DFT results

formula & space group & method & binding energy E$_{b}$ between chains [meV/Å] & energy of the isolated chain relative to the most stable bulk phase [meV/Å] \\
\hline
zirconium vanadium chloride (ZrVCl$_{6}$) & P-31m, no. 162 & r2SCAN+D4 & 85 & 132 \\
TeBr$_{2}$ & P1, no. 1 & rev-vdW-DF2 & 186 & 224 \\
MoBr2Cl2 & P2/c & r2SCAN+D4 & 130 & 140 \\